Relaxed structures from a DFT study of an O vacancy holding one H in amorphous In-Ge oxide (In:Ge = 5:1)

They can include metastable forms and reference structures, such as a clean host or a free molecule. Learned potentials proposed many of the starting structures, and made any amorphous part.

A periodic cell (Ge10HIn50O94, charge +1), relaxed in HSE06:
155
Lattice="12.7206 0 0 0 12.7206 0 0 0 12.7206" pbc="T T T"
In 4.934 3.255 0.048
O 3.993 5.436 0.052
O 8.11 7 0.245
O 9.657 4.56 0.415
In 6.002 6.381 0.408
O 6.649 4.396 0.667
O 4.77 11.603 0.694
Ge 9.951 12.131 0.727
Ge 10.05 2.8 0.934
O 11.703 6.846 0.919
O 0.705 9.632 0.889
In 0.429 11.877 0.906
In 6.809 12.396 0.905
O 5.823 8.355 1.07
In 11.334 8.986 1.084
In 7.972 9.057 1.101
O 0.529 1.226 1.234
O 10.387 0.963 1.455
O 8.412 2.44 1.499
In 9.666 6.251 1.585
O 1.402 4.06 1.721
O 11.205 11.117 1.686
O 8.626 11.325 1.802
In 3.047 5.413 1.865
O 3.172 0.592 2.01
O 4.141 3.482 2.03
Ge 7.553 3.837 2.054
O 11.219 3.296 2.169
O 9.53 8.247 2.241
O 5.367 6.125 2.586
O 2.787 7.315 2.682
O 3.789 9.813 2.663
In 11.913 1.395 2.803
In 1.751 9.253 2.791
O 8.513 5.04 2.915
In 4.28 11.798 2.882
In 2.675 2.382 2.997
O 0.882 11.445 3.048
O 6.273 12.47 3.008
In 5.031 8.158 3.084
In 12.716 4.36 3.233
O 12.176 8.829 3.172
O 6.49 3.134 3.262
O 7.17 9.106 3.379
In 5.048 4.503 3.85
In 7.921 11.041 3.764
O 0.733 2.365 3.935
In 11.574 10.884 3.892
O 2.967 4.729 4.009
O 10.4 6.592 4.018
O 0.403 6.228 4.069
O 11.279 0.226 4.334
Ge 11.913 7.476 4.299
In 8.796 8.078 4.303
In 7.021 1.5 4.449
O 9.791 9.985 4.618
In 2.418 6.661 4.707
In 1.546 12.549 4.724
O 3.11 1.368 4.799
O 8.84 2.626 4.786
O 1.663 8.601 4.816
O 3.291 11.401 4.846
O 11.546 3.953 4.895
In 9.584 4.548 4.868
O 8.116 12.585 4.982
H 7.396 5.819 5.578
O 8.299 6.195 5.631
O 5.655 10.485 5.617
In 9.749 0.932 5.702
O 0.123 11.122 5.694
O 5.816 4.855 5.773
O 5.667 2.044 5.903
O 11.704 8.173 5.884
In 0.016 2.548 5.965
O 8.115 8.942 6.347
Ge 4.081 10.928 6.3
O 1.127 0.802 6.526
In 5.104 6.912 6.471
In 0.712 9.293 6.495
O 3.043 6.276 6.654
In 3.36 1.499 6.866
Ge 5.834 3.462 6.906
In 10.152 9.621 6.907
Ge 6.706 9.81 6.887
O 11.243 1.602 7.018
O 10.129 11.739 6.978
O 2.943 9.811 7.124
O 8.338 1.363 7.266
O 0.4 4.061 7.346
O 10.024 4.775 7.261
In 12.141 12.37 7.319
O 4.233 12.25 7.46
O 5.477 8.803 7.6
O 4.293 3.265 7.737
In 8.62 6.468 7.886
O 7.141 3.812 8.008
O 6.989 11.064 8.031
Ge 11.602 4.596 8.088
In 1.762 5.734 8.143
O 11.962 9.886 8.057
O 6.509 6.446 8.205
O 10.015 7.933 8.238
O 1.288 8.029 8.19
In 8.629 12.402 8.402
In 9.058 2.818 8.479
O 12.416 6.027 8.675
Ge 2.695 9.005 8.721
O 2.457 1.636 8.762
In 11.931 7.978 9.14
O 3.705 7.719 9.306
O 10.951 3.567 9.364
In 5.181 11.901 9.357
O 12.476 12.379 9.402
In 5.856 8.069 9.574
O 9.438 10.864 9.611
O 9.553 1.091 9.739
In 3.465 3.053 9.844
O 2.648 5 9.829
O 2.216 10.246 9.806
In 6.676 4.863 9.902
O 8.656 5.829 9.965
O 7.021 12.617 10.04
In 1.742 0.148 10.114
O 7.754 8.631 10.143
In 11.318 10.822 10.311
O 5.446 10.089 10.373
O 8.179 3.345 10.451
O 3.82 0.123 10.553
In 11.372 1.202 10.671
O 5.276 3.531 10.686
In 7.718 10.625 10.719
O 12.323 9.152 10.845
O 0.577 1.703 11.013
O 5.647 6.495 10.986
O 11.022 6.537 11.009
In 10.025 4.457 11.075
In 7.762 1.488 11.221
In 3.301 6.542 11.152
In 9.133 7.574 11.178
O 1.174 7.035 11.651
In 1.551 9.403 11.689
O 10.396 2.487 11.976
O 12.472 4.501 12.02
O 3.038 2.427 12.098
Ge 12.421 6.228 12.112
O 3.373 8.512 12.066
O 1.796 11.77 12.077
O 11.242 12.1 12.053
O 9.77 9.249 12.38
O 8.581 12.637 12.373
In 4.934 9.763 12.466
In 3.531 0.36 12.623
O 6.083 1.396 12.612
O 6.984 10.436 12.622
In 0.973 2.894 12.656
